Computed values

Task: estimate the r2SCAN result for Rb2MgMn2ZnAs4 (C222).
Answer: ΔH_f -0.59 eV per atom

Task: estimate the r2SCAN+U+rVV10 result for Li2V4O11 (C2/m).
Answer: average volume per atom 15.5 Å³/atom

Task: estimate the r2SCAN result for olivine-type Mg2SiS4 (Pnma).
Answer: magnetization M 0.00 μB per atom

Q: What does r2SCAN+rVV10 give for OsInGa (Fdd2)?
A: The ΔH_f is 0.11 eV per atom.

Task: estimate the r2SCAN+rVV10 result for Ag2ZnSnTe3S (Cm).
Answer: elongation of the Wulff polyhedron 1.05, ECS flatness 1, fraction of the Wulff shape covered by the predominant {hkl} family 20 %, mean surface energy of the equilibrium morphology 0.43 J/m², formation energy of a 5 nm nanoparticle -0.165 eV per atom and Wadell sphericity of the Wulff polyhedron 0.95

Task: estimate the HSE06 result for NaMg14GaS16 (I4/mmm).
Answer: average volume per atom 17.6 Å³/atom

Q: What does HSE06, as a correction to r2SCAN give for the (11-20) Sr5LaAlHf3Ge2O18 surface (P3)?
A: The EA (HSE06) is 1.00 eV and the E_vac − E_VBM (HSE06) is 7.41 eV.

Task: estimate the r2SCAN+U result for Ba2NdFe3O9 (P-3c1) (remark: 4f levels left out).
Answer: calculated min. direct gap 0.26 eV

Q: What does the study of adsorption in HSE06 (starting from r2SCAN's structures) give for the (100) Bi3SnTa3WO16 surface (P-1) (slab: large)?
A: The adsorption energy E_ads of OH calculated with the HSE06 hybrid functional is 1.65 eV.

Q: What does r2SCAN+rVV10 give for the (001) Nb2Pt6B surface (I4/mcm)?
A: The surface formation energy is 1.36 J/m².

Q: What does PBEsol give for TaWCN (Pmm2)?
A: The calculated density is 15.49 g/cm^3, the energy relative to competing phases is 42 meV/atom and the N(E_F) is 0.09 per eV per atom.

Q: What does r2SCAN give for BiAlO4 (P-421m)?
A: The ΔH_f is -1.85 eV per atom.

Q: What does r2SCAN give for gallium orthovanadate (C2/m)?
A: The calculated min. direct gap is 2.70 eV.

Task: estimate the r2SCAN+rVV10 result for NaBeAs (P63/mmc).
Answer: calculated band gap E_g 1.65 eV

Task: estimate the r2SCAN+rVV10 result for GeO2 (Pbca).
Answer: energy separation to the next conduction band at the CBM 2.67 eV, minimum splitting between the top two valence bands near the VBM 0.00 eV, smallest principal effective mass of holes 1.36 m_e, m_h* along the heaviest direction 7.31 m_e, splitting between the spin-up and spin-down valence band maxima 0.00 eV and splitting between the top two valence bands at the VBM 0.03 eV

Q: What does r2SCAN give for Na3Ge5SbO14 (P321)?
A: The calculated band gap E_g is 2.88 eV.

Task: estimate the r2SCAN result for Ti6Ru2C5 (R-3m).
Answer: calculated band gap E_g 0.00 eV

Task: estimate the r2SCAN+rVV10 result for NbTcO6 (P-421m).
Answer: ΔH_f -2.04 eV per atom

Q: What does r2SCAN give for CsRbAg2PdTe3 (P21/m)?
A: The magnetization M is 0.00 μB per atom.

Task: estimate the r2SCAN result for CoAlB (Cmcm).
Answer: calculated density 5.33 g/cm^3, energy relative to competing phases 188 meV/atom, E_coh per atom 4.99 eV per atom and N(E_F) 0.35 per eV per atom

Task: estimate the r2SCAN result for Gd3As5O12 (I-43m).
Answer: average volume per atom 15.0 Å³/atom

Task: estimate the r2SCAN+U, scaled to measurement result for YMgGaO4 (Pnma) (ion: Mn2+).
Answer: E_em(Mn²⁺) from r²SCAN+U 1.64 eV

Task: estimate the r2SCAN+U result for Zn3PtW4O16 (P-1).
Answer: magnetization M 0.00 μB per atom

Q: What does r2SCAN+rVV10 give for the (111) antiperovskite Ni3InN surface (no spin)?
A: The surface formation energy is 1.78 J/m².